First-principles data

## CaMnIn5 [P4/mmm]
DFT-r2SCAN results
principal component of the electric field gradient at the calcium site: -0.21 ×10²¹ V/m²
(V_xx − V_yy)/V_zz at the Ca site: 0.00
Ca quadrupolar coupling constant C_Q (absolute value): 0.212 MHz
max. NQR freq. (Ca): 0.045 MHz
principal component of the electric field gradient at the manganese site: -1.03 ×10²¹ V/m²
(V_xx − V_yy)/V_zz at the Mn site: 0.00

## Hf2IrZn [P21/m]
DFT-r2SCAN results
real part of the dielectric function at 633 nm: 2.9
imaginary dielectric function ε_2(633 nm): 20

## Na3PuCl8 [P2]
r²SCAN+U results
average QTAIM charge of Na: 0.89 e
average QTAIM charge of Pu: 2.30 e
average QTAIM charge of Cl: -0.62 e

## Cu2Au6In [C2/m]
DFT-r2SCAN results
nearest-neighbour Cu–Au distance: 2.75 Å
nearest-neighbour Au–In distance: 2.80 Å

## Hf3Zr2As2 [C2/m]
DFT-r2SCAN results
As 4p orbital occupancy per atom: 3.7
occupied As 4p band center relative to the Fermi level: -4.35 eV

## HgCdZnF6 [P-31c]
DFT-r2SCAN results
average volume per atom: 13.9 Å³/atom

## MgV4O8F4 [P1]
r²SCAN+U results
effective mass of holes in a direction inclined at 5° to [1−10]: 5.2 m₀

## Ca2Cu [C2/m]
DFT-r2SCAN results
principal component of the electric field gradient at the copper site: -2.22 ×10²¹ V/m²
(V_xx − V_yy)/V_zz at the Cu site: 0.94
Cu quadrupolar coupling constant C_Q (absolute value): 11.8 MHz
max. NQR freq. (Cu): 6.73 MHz